Computed values

We ran r2SCAN on HSE06 geometries on Be on C's site next to N on C's site in C (space group Fd-3m) (charge 0, spin 1/2, about Cs symmetry, nucleus: C with 4 C at 1.53 to 1.55 Å, 2.41 Å from the atom with the most spin) (remark: in a test radical the isotropic part was over 25% off the all-electron value) and found that its ¹³C isotropic hyperfine parameter a_iso is 18.9 MHz and its ¹³C anisotropic hyperfine parameter b (A∥ = a + 2b) is 4.78 MHz. When scandium replacing silicon in 4H-silicon carbide (4H polytype, charge 0, spin 1/2, on the quasi-cubic site of Si, about Cs symmetry, nucleus: C with 3 Si at 1.83 to 1.84 Å and 1 Sc at 2.11 Å, 3.57 Å from the atom with the most spin, mean of 2 alike) is calculated with DD-PBE0 on HSE06 geometries, the ¹³C isotropic hyperfine parameter a_iso is 2.36 MHz, the ¹³C anisotropic hyperfine parameter b (A∥ = a + 2b) is 4.81 MHz and the N↑ − N↓ in the atom's Voronoi cell is 0.045 electrons.